Simulation summary

mBEEF run on PSiTa, (100)-oriented slab, about 8 Å thick (on the ordered crystal's own axes) finished: electronic density of states near the Fermi level (within about 0.2 eV) = 0.381 states/eV per atom
r²SCAN run on monoclinic S₂Se₂Y₃ (space group C2/m, monoclinic) finished: unit-cell edge length a = 13.04 Å, length of lattice vector b = 3.961 Å, unit-cell parameter c = 7.015 Å, theoretical density = 4.544 g cm⁻³, mean nearest-neighbour distance = 2.785 Å, β angle of the conventional unit cell = 99.75 degrees
r²SCAN run on hexagonal Sn₃Ti₅ (space group P6₃/mcm, hexagonal), Pb atom occupying a Ti lattice site (Pb_Ti) (8-fold site), 1 in 20 finished: ΔE_sub = 3.23 eV
rVV10 run on Ga2Te5 (space group C2/m) finished: V/N = 33.0 Å^3/atom
mBEEF run on Ag₂CuMg, (100)-oriented slab, about 10 Å thick ({110} on the underlying tetragonal axes) (remark: doubtful) finished: electron work function = 4.08 eV
r2SCAN+rVV10 run on monoclinic O₂Ti₅(001) surface (space group C2/c, monoclinic), 13.4 Å film (remark: doubtful: it includes the strain energy of another functional's geometry) finished: γ_surf = 2.47 J m-2
HSE06 run on L12 Pt₃Ti, Co atom occupying a Ti lattice site (Co_Ti), 1 in 8 finished: spin polarisation in the vicinity of the Fermi level = -1.50 %, net spin magnetization integrated over the cell = 3.131 Bohr magnetons, maximum local spin moment = 2.632 Bohr magnetons
PBEsol run on MnFe6Ge6 (space group P6/mmm), (10-11) surface, 3.8 Å film finished: electronic density of states near the Fermi level (within about 0.2 eV) = 0.708 states/eV per atom, spin polarisation in the vicinity of the Fermi level = -26.18 %, maximum local spin moment = 3.647 Bohr magnetons
DD-r2SCANH run on namansilite (MnNaO₆Si₂), Pt atom occupying a Mn lattice site (Pt_Mn), 1 in 4 finished: net spin magnetization integrated over the cell = 13 Bohr magnetons, maximum local spin moment = 4.603 Bohr magnetons
r²SCAN run on AgIn3P2Se2 (space group P-4m2), Pb substituting for In (next to 4 P), 1 in 12 finished: ΔE_sub = 1.60 eV
mBEEF run on Mo3Ir (space group Pm-3n), Ce substituting for Mo, 1 in 24 (remark: doubtful: it includes the strain energy of another functional's geometry) finished: ΔE_sub = 1.13 eV
r²SCAN run on chalcopyrite silver thioaluminate, Pd atom occupying an Al lattice site (Pd_Al), 1 in 8 finished: ΔE_sub = 4.26 eV
r²SCAN run on rutile VO2 (space group P42/mnm), Ag substituting for V, 1 in 8 finished: electronic density of states near the Fermi level (within about 0.4 eV) = 0.334 states/eV per atom, spin polarisation in the vicinity of the Fermi level = 86.05 %, net spin magnetization integrated over the cell = 4.004 Bohr magnetons, maximum local spin moment = 0.753 Bohr magnetons
MS-PBEl run on triclinic BiSbSe₄ (space group P-1, triclinic) (remark: doubtful: it includes the strain energy of another functional's geometry) finished: mixing energy relative to SbSe₂ and BiSe₂ in the C2/m structure = 1.230 meV atom⁻¹
BEEF-vdW run on hexagonal AuCuO₂ (space group P6₃/mmc, hexagonal), S atom occupying an O lattice site (S_O), 1 in 16 (remark: doubtful: the run may have ended in a false, metastable or unconverged electronic or spin state) finished: electronic density of states near the Fermi level (within about 0.4 eV) = 0.819 states/eV per atom, spin polarisation in the vicinity of the Fermi level = 0.00 %, net spin magnetization integrated over the cell = 0.124 Bohr magnetons, maximum local spin moment = 0.022 Bohr magnetons
HSE06 run on Sr2ScNbO6 (space group P21/c), (010) surface, 8.5 Å film finished: mean nearest-neighbour distance = 2.037 Å, distance between the top and bottom atomic planes of the slab = 7.670 Å, separation of the closest pair of atoms = 1.827 Å
MACE-MPA-0 (machine-learned potential) run on Mo3SiGe5 (space group C2) finished: formation energy from the elements = -0.17 eV/atom
GFN1-xTB (tight binding) run on Na2Pb25Se27 (space group I4mm), middle pair finished: pair binding energy (negative = bound) = 1.096 eV
PBEsol run on trigonal Al₂C₂MoNb₃(11-20) surface (space group P3m1, trigonal), 7.7 Å film finished: electronic density of states near the Fermi level (within about 0.2 eV) = 0.667 states/eV per atom
PBEsol run on tetragonal GaNbPd(110) surface (space group I4mm, tetragonal), 10.2 Å film finished: electron work function = 4.31 eV
PET-OMat-S (machine-learned potential) run on rhombohedral Ge₅S₂Se₂Te (space group R3m, rhombohedral) finished: G_H = 19.68 GPa, Young's modulus (Voigt–Reuss–Hill average) = 49.55 GPa, stiffness matrix element C11 = 80.01 GPa, stiffness matrix element C12 = 24.92 GPa, stiffness matrix element C13 = 25.41 GPa, stiffness matrix element C33 = 31.58 GPa
HSE06 run on nickel(III) fluoride, (11-20)-oriented slab, about 10 Å thick finished: electron affinity = 8.76 eV
HSE06 run on orthorhombic CaPd₂Sn(010) surface (space group Pmmn, orthorhombic), 10.2 Å film finished: theoretical energy gap = 0.00 eV
r²SCAN run on Ti8N3O (space group C2/m), C substituting for N (site 1 of 2), 1 in 9 finished: ΔE_sub = 2.06 eV